DFT results

AM05 run on LaFeS3 (Pm-3m) finished: magnetic moment per atom = 0.53 μB/atom
rSCAN run on WPCl, 2D form (remark: doubtful) finished: electron affinity (EA) = 5.67 eV
PET-MAD-S 1.6 (machine-learned potential) run on rhombohedral Si2GeSn (R3m, rhombohedral) finished: atomic volume = 24.1 Å³ per atom
r²SCAN+D4 run on orthorhombic Mg2Cd2S3Te (Pmmm, orthorhombic), at 2 GPa finished: calculated energy band gap = 0.00 eV
GGA-PBEsol run on monoclinic CoNiB2 (P21/m, monoclinic) finished: shortest Co–neighbor distance in the first coordination shell = 2.089 angstrom, longest Co–X distance (X = first-shell neighbor) = 2.127 angstrom
MACE-MPA-0 (machine-learned potential) run on In2GaAlO6 (P-6m2), -1% biaxial strain in the (11-20) plane finished: E_strain = 1.846 meV per atom, average in-plane stress (σ_xx + σ_yy)/2 (tensile > 0) = -2.537 GPa
DFT-LDA run on monoclinic Al3B5As8 (Pm, monoclinic), at 4 GPa finished: density of states within about 0.4 eV of the Fermi energy = 0.180 states/eV per atom
GGA-PBE run on B1 zirconium nitride (remark: without LO-TO splitting) finished: highest optical phonon frequency at Γ = 477 1/cm